Calculated properties

| crystal | space group | system | method | remark | result |
|---|---|---|---|---|---|
| W | Im-3m | Si migration by the vacancy mechanism, on W's site, paired with a vacancy of W | PBEsol on r²SCAN geometries | the same calculation in r2SCAN missed its lab check on differences between solutes | activation energy of diffusion with equilibrium vacancies 4.98 eV; activation energy of diffusion at a fixed vacancy concentration 1.57 eV |
| alpha-alumina | R-3c | substitutional H impurity at the O site, charge -1, H relaxed off the site, like an interstitial beside a vacancy | r2SCAN | - | shortest H–Al distance among the neighbors of H and of its initial site 1.61 Å; longitudinal spring constant between hydrogen and its nearest aluminum atom among the neighbors of its relaxed and initial positions 7.8 eV/Å²; 2nd shortest H–Al distance, counting neighbors of H and of its unrelaxed position 1.73 Å; H–Al stretching force constant for the 2nd nearest Al atom among the neighbors of H and of its initial site 1.7 eV/Å²; H–O distance for the 2 nearest O atoms among the neighbors of H and of its initial site 2.07 Å; H–O bond-stretching force constant k (2 closest O among the neighbours of H and of its original site) 5.0 eV/Å² |
| amorphous In-Ga-Zn-O (In:Ga:Zn = 1:3:6) | - | O atom (bonded to 4 Zn; 3.52 Å from the defect) at interstitial H (charge -1; as a hydroxyl; nearest metals Zn at 2.4 Å, Zn at 2.5 Å, Zn at 2.6 Å, Ga at 2.6 Å and Zn at 3.0 Å) | HSE06 on r²SCAN geometries | such values missed their lab check; a learned potential made the glass; metals trap two of the electrons, and in HSE06 such forms are almost never as stable as charge +1; includes a lasting rearrangement of the glass | ¹⁷O quadrupolar coupling constant C_Q -2.20 MHz |
| hydroxylated monoclinic HfO2(-111), with 2.3 terminal OH and 2.3 bridging OH per nm² | - | C atom (in C11H13Hf; bonded to H, 2 C and Hf; one of 10 alike) of the adsorbed product of the step O-H* + HfCp2Me2 → O-Hf(C5H5)2Me* + CH4, coverage 0.76 per nm² | PBEsol ΔSCF on r²SCAN+rVV10 geometries | its lab check passed, but had no case like this; the product may have lower forms | E_B(C 1s) (adsorbate-free surface E_vac = 0, calibrated to one experimental line) 289.67 eV |
| aluminum nitride (AlN) | - | substitutional Pt impurity at the Al site, neutral, 3 unpaired electrons, 1e20 defects/cm³, averaged over directions | r²SCAN + T-matrix and Boltzmann transport | this method missed its lab check; leaves out scattering by the defect's spin or reorientation | phonon thermal conductivity at 200 K 149 W/(m K); phonon thermal conductivity at 400 K 101 W/(m K); phonon thermal conductivity at 600 K 75.0 W/(m K) |
| SiI2N(CH3)2* → SiIN(CH3)2* + I* on the Si-terminated (10-11) surface of hexagonal MoSi2 | - | - | RPBE//rev-vdW-DF2 | not checked against measurements; the surface itself rearranges | surface reaction energy ΔE, each adsorbate in its own cell -0.82 eV |
| amorphous SiO2 film surface with an areal OH density of 4.1/nm² | - | MoO2Cl2 adsorbed on a full inhibitor layer of acetylacetone (enol) (bound by Hacac → C5H7O2* + H*; 0.7 per nm²), 1.45 nm² cell, gas at 10 Pa | transition-state theory on ωB97M-V//r²SCAN+rVV10 | not checked against measurements; one patch of a glass that a learned potential made; the slab has a lower form; with estimated vibrations | log10 of the equilibrium site occupancy (fraction of sites) by the intact molecule at 400 °C, neglecting reactions -6.4 |
| Mo(110), with half a layer of O in threefold hollows (2×1) | - | C atom (in C3H3N2; bonded to 2 N, and to 2 Mo of the surface) of reacted imidazole (split into C3H3N2 (on Mo) and H (on Mo)), coverage 0.89 per nm² | r²SCAN ΔSCF on r²SCAN+rVV10 geometries | its lab check passed, but had no case like this; other products may be lower | C 1s XPS peak position on a Fermi-referenced binding-energy scale calibrated with one measured line 285.15 eV |